DFT results

With DD-PBE0 on HSE06 geometries, we obtain for the Ru_Zr defect in monoclinic zirconium dioxide (charge -3, spin 1/2, about C1 symmetry, nucleus: Zr with 7 O at 1.98 to 2.30 Å, 3.65 Å from the atom with the most spin) (remark: hardly checked against measurements for such a metal; this charge is never the stable one; the isotropic part lacks core polarization) a ⁹¹Zr anisotropic hyperfine coupling constant b (A∥ = a + 2b) of -0.46 MHz.

Calculations on the Pt_Hf defect in ordered Hf0.5Zr0.5O2 [Pc, no. 7] (polar orthorhombic phase, Hf and Zr in alternate (001) planes, charge -3, spin 1/2, about C1 symmetry, nucleus: Zr with 7 O at 2.02 to 2.33 Å and 1 Pt at 2.77 Å, 2.77 Å from the atom with the most spin) with r2SCAN on HSE06 geometries (remark: hardly checked against measurements for such a metal; this charge is never the stable one; the isotropic part lacks core polarization; in a test radical the isotropic part was over 25% off the all-electron value) yield a ⁹¹Zr anisotropic hyperfine coupling constant b (A∥ = a + 2b) of -0.86 MHz.